Relaxed structures from a DFT study of a Ge vacancy near the interface of SiO2 on Si0.5Ge0.5(001) strained to Si

They can include metastable forms and reference structures, such as a clean host or a free molecule. Learned potentials proposed many of the starting structures, and made any amorphous part.

A periodic cell (Ge43H6O69Si89, charge -1, net moment 1 μB), relaxed in HSE06:
207
Lattice="10.8886 0 0 0 10.8886 0 0.5626 0.159 30.5215" pbc="T T T"
O 2.892 8.138 0.167
O 8.391 2.658 0.289
Si 4.428 4.167 0.639
Si 1.722 7.067 0.628
Si 1.346 1.214 0.724
Si 3.958 9.301 0.665
Si 7.298 1.531 0.798
Si 7.541 7.348 0.809
Si 9.178 9.113 0.787
Si 9.46 3.767 0.882
Si 2.84 5.394 1.913
Si 8.338 5.487 2.042
Ge 0.17 8.222 2.004
Ge 5.65 8.219 1.986
Si 2.821 10.851 2.039
Ge 5.734 2.8 2.07
Ge 0.125 2.604 2.203
Si 8.306 10.819 2.165
Ge 4.234 1.378 3.385
Si 1.564 4.062 3.422
Ge 4.238 6.759 3.363
Si 7.041 4.151 3.511
Ge 9.74 6.783 3.47
Si 1.52 9.535 3.482
Si 6.908 9.544 3.527
Ge 9.652 1.258 3.622
Si 2.916 2.753 4.828
Si 2.908 8.171 4.801
Si 8.337 8.185 4.839
Si 8.34 2.765 4.905
Ge 0.204 5.382 4.884
Ge 5.591 5.426 4.888
Ge 5.557 10.897 4.905
Ge 0.193 10.8 4.992
Ge 1.615 1.367 6.299
Ge 6.979 1.394 6.299
Si 4.217 4.071 6.281
Si 9.694 4.063 6.304
Ge 1.59 6.808 6.259
Ge 7.018 6.814 6.283
Si 4.193 9.511 6.272
Si 9.636 9.481 6.319
Ge 0.189 2.726 7.705
Ge 5.596 2.765 7.722
Si 2.891 5.41 7.678
Si 8.344 5.4 7.69
Ge 0.173 8.167 7.69
Ge 5.621 8.22 7.684
Si 2.926 10.852 7.728
Si 8.32 10.87 7.686
Ge 9.666 1.34 9.119
Si 1.578 4.063 9.089
Si 7.017 4.07 9.116
Ge 4.232 6.803 9.079
Ge 9.683 6.775 9.108
Si 1.539 9.533 9.091
Si 6.993 9.563 9.109
Ge 4.27 1.351 9.176
Si 2.86 2.725 10.532
Si 8.358 2.751 10.541
Ge 5.624 5.414 10.491
Ge 11.066 5.354 10.496
Si 2.893 8.209 10.469
Si 8.331 8.204 10.461
Ge 11.058 10.842 10.538
Ge 5.736 10.919 10.63
Ge 1.615 6.73 11.848
Si 4.261 4.043 11.877
Si 9.697 4.059 11.947
Ge 6.992 6.847 11.878
Si 9.646 9.489 11.909
Si 4.183 9.601 11.863
Ge 1.438 1.435 11.988
Ge 7.222 1.366 12.155
Ge 11.026 8.063 13.185
Ge 5.576 8.275 13.216
Si 2.935 5.362 13.278
Si 8.321 5.436 13.255
Si 2.842 10.91 13.293
Ge 5.625 2.78 13.371
Ge 10.729 2.582 13.54
Si 8.68 10.818 13.63
Si 1.414 9.5 14.528
Si 1.515 4.018 14.57
Ge 4.215 6.891 14.631
Si 7.019 4.172 14.725
Ge 9.625 6.785 14.728
Si 6.956 9.527 14.67
Ge 4.183 1.386 14.761
Si 10.488 10.681 15.424
Si 8.521 2.658 15.668
Ge 11.144 5.411 16.01
Si 2.748 8.228 15.993
Si 2.914 2.899 16.129
Ge 5.709 5.654 16.107
Si 8.139 8.108 16.088
Ge 5.634 10.903 16.124
O 11.159 1.088 16.163
Si 9.965 3.733 17.15
Si 7.4 1.222 17.215
Si 9.329 9.689 17.209
Si 4.13 4.492 17.324
Si 3.973 9.665 17.343
O 2.104 2.258 17.441
Si 1.805 6.563 17.363
Si 0.502 1.974 17.503
Ge 6.812 7.112 17.778
O 8.394 10.923 17.786
O 2.996 5.558 17.88
H 3.064 10.637 18.013
O 6.926 2.106 18.512
H 9.438 4.156 18.453
O 10.062 8.982 18.507
O 4.965 3.906 18.604
O 1.077 7.143 18.699
O 11.028 1.152 18.865
Si 5.286 8.569 18.882
Si 6.324 3.378 19.295
Si 10.6 7.695 19.339
O 9.511 6.487 19.412
O 7.481 4.504 19.473
Si 7.949 6.057 19.648
O 5.929 9.825 19.749
O 4.693 7.552 20.041
Si 10.876 1.247 20.466
O 5.877 2.941 20.775
O 10.99 8.188 20.831
O 0.71 2.607 20.944
O 9.318 1.241 20.969
O 0.67 10.808 21.117
Si 5.632 10.386 21.238
O 4.587 0.725 21.314
O 7.748 6.363 21.253
O 3.277 2.98 21.419
Si 4.55 7.661 21.648
Si 4.708 2.3 21.667
O 1.586 4.957 21.826
Si 10.909 9.481 21.783
O 7.022 10.934 21.829
Si 1.774 3.331 21.911
O 3.025 7.272 22.01
Si 8.583 0.301 22.075
O 4.968 9.168 22.088
O 9.339 9.763 22.072
O 5.501 6.64 22.457
Si 7.009 6.109 22.67
Si 2.281 6.065 22.779
O 6.982 4.542 23.104
O 5.191 2.537 23.198
O 0.766 9.187 23.181
O 1.462 2.767 23.395
O 8.73 0.972 23.532
O 3.393 5.238 23.611
O 1.245 6.696 23.841
O 7.68 6.937 23.894
Si 6.179 3.491 24.049
H 1.893 3.159 24.156
Si 0.631 8.097 24.36
O 9.982 7.832 24.703
O 7.168 2.551 24.91
Si 8.084 1.221 24.98
O 5.304 4.346 25.11
Si 3.893 5.115 25.127
Si 8.585 7.241 25.198
O 7.203 10.812 25.436
O 1.366 8.636 25.68
O 2.738 4.217 25.826
O 4.061 6.573 25.788
O 9.313 1.49 25.997
O 8.812 5.858 26.026
O 7.941 8.369 26.175
O 5.432 8.845 26.221
H 2.8 10.606 26.337
Si 6.879 9.567 26.43
O 0.781 2.672 26.672
Si 4.533 7.661 26.89
Si 2.113 9.427 26.874
Si 10.164 2.244 27.136
Si 2.053 3.561 27.127
O 9.393 3.636 27.488
Si 9.014 5.219 27.5
O 3.216 8.387 27.494
O 3.16 2.633 27.848
O 5.342 4.155 27.916
O 6.915 10.185 27.934
O 5.388 6.835 28.001
O 1.041 9.921 27.987
O 1.632 4.756 28.114
O 10.22 6.039 28.235
O 10.341 1.169 28.342
O 5.407 1.462 28.301
O 7.624 5.404 28.298
Si 4.606 2.843 28.536
Si 6.042 5.468 28.584
Si 6.183 0.235 29.034
Si 11.039 10.762 29.047
Si 0.61 5.522 29.097
O 9.953 9.768 29.732
O 1.45 6.695 29.825
H 7.81 7.265 29.901
O 5.13 10.211 29.859
O 7.275 0.905 30.009
O 4.451 3.178 30.11
O 10.924 4.466 30.159
O 5.787 5.403 30.189
O 1.049 0.357 30.29
H 2.542 2.311 30.326

A periodic cell (Ge43H6O69Si89, charge -1, net moment 1 μB), relaxed in HSE06:
207
Lattice="10.8886 0 0 0 10.8886 0 0.5626 0.159 30.5215" pbc="T T T"
O 2.883 8.16 0.164
O 8.38 2.678 0.285
Si 4.422 4.18 0.631
Si 1.713 7.087 0.623
Si 1.338 1.234 0.72
Si 3.953 9.32 0.66
Si 7.29 1.548 0.791
Si 7.532 7.367 0.807
Si 9.171 9.129 0.784
Si 9.448 3.787 0.881
Si 2.831 5.411 1.904
Si 8.327 5.507 2.043
Ge 0.163 8.242 2.003
Ge 5.641 8.238 1.984
Si 2.815 10.872 2.034
Ge 5.726 2.818 2.066
Ge 0.114 2.622 2.199
Si 8.297 10.837 2.158
Ge 4.223 1.403 3.382
Si 1.552 4.085 3.416
Ge 4.224 6.779 3.359
Si 7.027 4.174 3.51
Ge 9.728 6.808 3.469
Si 1.51 9.562 3.481
Si 6.897 9.568 3.523
Ge 9.635 1.279 3.617
Si 2.904 2.78 4.825
Si 2.895 8.193 4.798
Si 8.325 8.213 4.836
Ge 5.546 0.033 4.902
Si 8.326 2.786 4.901
Ge 0.193 5.406 4.881
Ge 5.575 5.45 4.888
Ge 0.18 10.831 4.99
Ge 1.595 1.406 6.299
Ge 6.963 1.419 6.298
Si 4.201 4.097 6.284
Si 9.68 4.088 6.298
Ge 1.576 6.834 6.26
Ge 7 6.846 6.278
Si 4.177 9.539 6.267
Si 9.623 9.51 6.316
Ge 0.177 2.772 7.715
Ge 5.58 2.788 7.724
Si 2.876 5.437 7.683
Si 8.326 5.425 7.676
Ge 0.158 8.197 7.689
Ge 5.606 8.253 7.684
Si 2.902 10.882 7.716
Si 8.309 10.901 7.684
Ge 9.654 1.376 9.116
Si 1.558 4.111 9.116
Si 7.005 4.101 9.107
Ge 4.215 6.836 9.079
Ge 9.667 6.793 9.094
Si 1.521 9.568 9.09
Si 6.98 9.597 9.108
Ge 4.234 1.378 9.167
Si 8.313 8.212 10.442
Si 2.828 2.744 10.539
Si 8.355 2.797 10.534
Ge 5.605 5.439 10.481
Ge 11.055 5.424 10.53
Si 2.873 8.246 10.467
Ge 11.046 10.883 10.539
Ge 5.703 0.065 10.613
Si 4.222 4.086 11.863
Ge 1.577 6.837 11.902
Ge 6.977 6.865 11.872
Si 9.634 9.498 11.874
Si 4.166 9.627 11.859
Ge 1.412 1.464 12.02
Si 9.682 4.109 11.958
Ge 7.168 1.427 12.108
Ge 5.523 8.255 13.2
Ge 5.616 2.85 13.339
Si 2.909 5.41 13.264
Si 8.31 5.483 13.271
Ge 11.021 8.193 13.296
Si 2.849 10.939 13.302
Si 8.449 10.721 13.492
Ge 10.735 2.667 13.555
Si 1.519 4.074 14.57
Ge 4.208 6.873 14.644
O 9.559 0.138 14.681
Ge 4.214 1.427 14.717
Si 6.993 4.218 14.729
Si 6.853 9.493 14.687
Si 1.491 9.583 14.665
Ge 9.624 6.815 14.756
Si 8.458 2.667 15.621
Si 10.76 10.801 15.821
Ge 11.113 5.395 16.046
Si 2.783 8.196 16.028
Si 2.894 2.87 16.076
Ge 5.682 5.652 16.137
Si 8.171 8.174 16.097
Ge 5.592 10.917 16.13
Si 9.992 3.592 17.079
Si 7.383 1.213 17.193
O 2.042 2.008 17.212
Si 0.435 1.7 17.311
Si 4.085 4.464 17.347
Si 9.378 9.696 17.334
Si 1.779 6.552 17.389
Si 3.987 9.641 17.38
Ge 6.855 7.114 17.774
O 8.383 10.936 17.792
O 2.948 5.521 17.915
H 3.054 10.571 18.075
O 6.884 2.087 18.485
H 9.538 3.888 18.456
O 4.932 3.884 18.622
O 1.062 7.185 18.708
O 9.927 8.927 18.68
O 11.033 1.092 18.821
Si 5.329 8.552 18.894
Si 6.31 3.356 19.282
O 7.482 4.471 19.425
O 9.55 6.377 19.443
Si 10.581 7.637 19.416
Si 7.966 6.01 19.637
O 5.967 9.805 19.765
O 4.72 7.532 20.041
Si 10.895 1.2 20.42
O 5.894 2.928 20.774
O 9.341 1.208 20.947
O 0.741 2.554 20.902
O 10.986 8.107 20.911
O 0.678 10.75 21.076
O 7.736 6.324 21.236
Si 5.652 10.369 21.248
O 4.607 0.709 21.312
O 3.293 2.964 21.403
Si 4.558 7.644 21.646
Si 4.723 2.284 21.663
O 1.589 4.925 21.814
Si 10.921 9.452 21.798
O 7.04 10.92 21.845
Si 1.782 3.296 21.883
O 3.03 7.246 21.989
Si 8.604 0.292 22.072
O 4.972 9.153 22.089
O 9.356 9.752 22.094
O 5.504 6.627 22.465
Si 7.011 6.092 22.664
Si 2.28 6.042 22.762
O 6.986 4.529 23.107
O 5.196 2.525 23.196
O 0.787 9.194 23.201
O 1.467 2.725 23.364
O 8.746 0.989 23.52
O 3.391 5.224 23.602
O 1.246 6.684 23.821
O 7.692 6.929 23.878
H 1.879 3.132 24.128
Si 6.179 3.481 24.05
Si 0.64 8.082 24.36
O 9.989 7.82 24.696
O 7.17 2.544 24.913
Si 8.098 1.222 24.97
O 5.3 4.338 25.106
Si 3.894 5.117 25.118
Si 8.589 7.236 25.187
O 7.223 10.807 25.422
O 1.368 8.599 25.692
O 2.735 4.236 25.83
O 4.072 6.58 25.769
O 9.324 1.494 25.988
O 8.806 5.853 26.019
O 7.945 8.365 26.164
O 5.439 8.852 26.209
H 2.788 10.594 26.314
Si 6.888 9.568 26.42
O 0.784 2.685 26.668
Si 4.542 7.665 26.875
Si 2.114 9.416 26.87
Si 10.169 2.25 27.13
Si 2.054 3.573 27.128
O 9.394 3.638 27.487
Si 9.014 5.221 27.495
O 3.228 8.389 27.49
O 3.162 2.641 27.843
O 5.346 4.16 27.91
O 6.918 10.193 27.923
O 5.398 6.839 27.986
O 1.047 9.918 27.986
O 1.634 4.76 28.126
O 10.222 6.046 28.22
O 10.348 1.173 28.334
O 5.407 1.469 28.292
O 7.629 5.408 28.301
Si 4.608 2.85 28.53
Si 6.045 5.474 28.578
Si 6.185 0.242 29.023
Si 11.045 10.767 29.042
Si 0.607 5.537 29.095
O 9.954 9.779 29.729
O 1.442 6.715 29.819
H 7.8 7.282 29.899
O 5.132 10.22 29.852
O 7.274 0.918 30
O 4.452 3.185 30.105
O 10.913 4.492 30.162
O 5.781 5.416 30.181
O 1.054 0.368 30.283
H 2.529 2.338 30.324

A periodic cell (Ge43H6O69Si89, charge -2), relaxed in HSE06:
207
Lattice="10.8886 0 0 0 10.8886 0 0.5626 0.159 30.5215" pbc="T T T"
O 2.9 8.149 0.158
O 8.398 2.669 0.28
Si 4.441 4.172 0.643
Si 1.732 7.077 0.627
Si 1.358 1.225 0.72
Si 3.967 9.31 0.665
Si 7.309 1.541 0.798
Si 7.552 7.359 0.806
Si 9.19 9.121 0.789
Si 9.467 3.777 0.882
Si 2.852 5.404 1.909
Si 8.349 5.498 2.04
Ge 0.183 8.231 2.005
Ge 5.662 8.231 1.982
Si 2.832 10.862 2.036
Ge 5.746 2.808 2.073
Ge 0.139 2.615 2.195
Si 8.32 10.832 2.162
Ge 4.244 1.388 3.387
Si 1.574 4.074 3.417
Ge 4.25 6.771 3.361
Si 7.053 4.164 3.51
Ge 9.75 6.795 3.471
Si 1.532 9.549 3.482
Si 6.919 9.559 3.523
Ge 9.667 1.273 3.618
Si 2.924 2.767 4.825
Si 2.923 8.186 4.799
Si 8.348 8.204 4.836
Si 8.358 2.782 4.901
Ge 0.217 5.394 4.883
Ge 5.605 5.443 4.888
Ge 5.571 10.911 4.907
Ge 0.204 10.815 4.99
Ge 1.62 1.387 6.298
Ge 7.005 1.405 6.292
Si 4.231 4.083 6.276
Si 9.7 4.088 6.308
Ge 1.605 6.822 6.253
Ge 7.026 6.841 6.281
Si 4.205 9.526 6.275
Si 9.65 9.495 6.319
Ge 0.185 2.739 7.705
Ge 5.628 2.785 7.706
Si 2.907 5.425 7.672
Si 8.361 5.444 7.691
Ge 0.191 8.18 7.687
Ge 5.634 8.24 7.697
Si 2.933 10.871 7.723
Si 8.334 10.88 7.692
Ge 4.309 1.36 9.144
Ge 9.671 1.351 9.131
Si 1.583 4.082 9.072
Si 7.035 4.107 9.101
Ge 4.241 6.816 9.084
Ge 9.691 6.82 9.127
Si 1.548 9.55 9.089
Si 7.017 9.57 9.13
Si 2.903 2.741 10.47
Si 8.344 2.777 10.528
Ge 5.647 5.44 10.497
Ge 11.07 5.371 10.487
Si 2.902 8.228 10.471
Si 8.388 8.276 10.521
Ge 11.051 10.83 10.545
Ge 5.751 10.939 10.629
Ge 1.586 6.778 11.843
Ge 1.526 1.427 11.898
Si 9.73 4.039 11.931
Si 4.235 4.081 11.85
Ge 7.039 6.857 11.889
Si 4.219 9.596 11.872
Si 9.573 9.662 12.034
Ge 7.202 1.415 12.163
Ge 10.97 8.114 13.161
Ge 5.657 8.32 13.238
Si 2.928 5.405 13.254
Si 8.332 5.389 13.264
Si 2.848 10.889 13.286
Ge 10.83 2.494 13.414
Ge 5.547 2.793 13.351
Si 8.735 0.344 13.907
Si 1.52 4.002 14.502
Si 1.425 9.46 14.53
Ge 4.278 6.89 14.611
Si 6.989 4.106 14.711
Ge 9.616 6.79 14.708
Si 7.003 9.65 14.693
Ge 4.155 1.366 14.786
Si 10.561 10.651 15.493
Si 8.302 2.356 15.56
Ge 11.081 5.323 15.955
Si 2.734 8.143 15.959
Si 2.89 2.922 16.111
Ge 5.739 5.631 16.103
Si 8.153 8.145 16.069
O 0.423 1.042 16.189
Ge 5.549 10.848 16.19
Si 9.818 3.57 16.912
Si 7.291 1.164 17.308
Si 4.13 4.489 17.302
Si 1.753 6.486 17.321
Si 9.335 9.69 17.251
Si 3.886 9.58 17.364
Si 0.485 1.994 17.494
O 2.058 2.414 17.479
Ge 6.829 7.119 17.756
O 8.355 10.892 17.832
O 2.979 5.535 17.866
H 9.11 4.076 18.099
H 2.956 10.517 18.061
O 6.875 2.045 18.634
O 4.948 3.89 18.594
O 10.006 8.956 18.578
O 1.043 7.113 18.653
O 11.03 1.186 18.875
Si 5.269 8.532 18.873
Si 6.287 3.371 19.325
Si 10.585 7.65 19.34
O 9.518 6.421 19.429
O 7.457 4.487 19.492
Si 7.939 6.039 19.637
O 5.89 9.809 19.741
O 4.723 7.508 20.057
Si 10.86 1.232 20.468
O 5.813 3.007 20.821
O 11.004 8.135 20.837
O 9.301 1.207 20.965
O 0.669 2.584 21.004
O 0.655 10.778 21.097
O 7.732 6.358 21.249
Si 5.615 10.371 21.227
O 4.593 0.728 21.323
O 3.232 2.94 21.497
Si 4.685 2.296 21.702
Si 4.553 7.645 21.653
Si 10.906 9.445 21.762
O 7.014 10.893 21.829
O 1.565 4.944 21.854
Si 1.731 3.316 21.962
O 3.026 7.251 22.009
Si 8.574 0.261 22.066
O 4.941 9.163 22.087
O 9.336 9.725 22.064
O 5.502 6.646 22.497
Si 7.011 6.105 22.669
Si 2.281 6.053 22.787
O 6.983 4.539 23.114
O 5.19 2.517 23.232
O 0.768 9.175 23.167
O 8.726 0.938 23.525
O 1.402 2.789 23.458
O 3.397 5.225 23.614
O 1.261 6.692 23.861
O 7.703 6.932 23.888
Si 6.187 3.485 24.056
H 1.854 3.184 24.206
Si 0.643 8.1 24.358
O 9.998 7.835 24.721
O 7.19 2.549 24.91
Si 8.098 1.212 24.974
O 5.315 4.342 25.12
Si 3.904 5.111 25.127
Si 8.597 7.239 25.195
O 7.212 10.812 25.445
O 1.385 8.658 25.667
O 2.747 4.22 25.833
O 4.072 6.572 25.784
O 9.335 1.487 25.98
O 8.82 5.854 26.021
O 7.946 8.364 26.174
O 5.44 8.847 26.223
Si 6.889 9.564 26.435
H 2.828 10.611 26.35
O 0.795 2.674 26.677
Si 4.543 7.659 26.888
Si 2.128 9.433 26.874
Si 10.175 2.242 27.128
Si 2.066 3.562 27.135
O 9.401 3.632 27.478
Si 9.026 5.217 27.495
O 3.223 8.382 27.49
O 3.176 2.634 27.848
O 5.357 4.156 27.913
O 6.927 10.181 27.938
O 5.402 6.834 27.996
O 1.052 9.924 27.982
O 1.648 4.757 28.121
O 10.236 6.038 28.22
O 10.345 1.166 28.332
O 5.423 1.464 28.293
O 7.638 5.404 28.295
Si 4.623 2.844 28.537
Si 6.056 5.468 28.584
Si 6.195 0.238 29.035
Si 11.049 10.765 29.046
Si 0.622 5.529 29.097
O 9.966 9.771 29.728
O 1.458 6.705 29.819
H 7.825 7.279 29.896
O 5.136 10.219 29.853
O 7.287 0.913 30.005
O 4.469 3.18 30.109
O 10.927 4.474 30.151
O 5.8 5.406 30.186
O 1.062 0.369 30.279
H 2.554 2.316 30.315
